Calculated properties

Q: What does rev-vdW-DF2 give for the band of the O-H stretch of weakly hydrogen-bonded OH bonded to Hf and Si (one mode per cell) at the reacting site after the step O-H* + O-Hf(OMe)3* → (O)2Hf(OMe)2* + MeOH (earlier: Hf(OMe)4 monomer binds at O-H and loses OMe as MeOH) on amorphous SiO₂ with 4.1 OH/nm² (A_cell = 1.5 nm²) (remark: not checked against measurements; one small patch, and a learned potential made the glass; the product may have lower forms)?
A: The infrared intensity (per cell, field normal to the surface) is 23 km/mol.

Task: estimate the r²SCAN+rVV10 result for the band of the skeletal bend at CH bonded to two C and Hf (mixed with the skeletal bend at Hf bonded to five C, two N and Si; bend of CH bonded to two C and Hf; 2 modes per cell) at the reacting site after the step Si-H* + HfCp(NMe2)3 → Si-Hf(C5H5)(NMe2)2* + HNMe2 on Si(100)-(2×1), with one H on each dimer atom (1.2 nm² cell) (remark: not checked against measurements; the product may have lower forms).
Answer: infrared intensity (per cell, field normal to the surface) 0.1 km/mol